Calculated properties

Formula & Symmetry & Method & Heat of formation [eV/atom] \\
\hline
Cs$_{2}$GeTe$_{3}$ & C2/m & r2SCAN+rVV10 & -0.80 \\
Ca$_{2}$Mg(BO$_{3}$)$_{2}$ & C2/m & DFT (r2SCAN) & -3.05 \\
TlCuO & Cmcm & DFT (r2SCAN) & -0.54 \\
ZrGeP$_{4}$ & I4/mcm & r2SCAN+rVV10 & -0.30 \\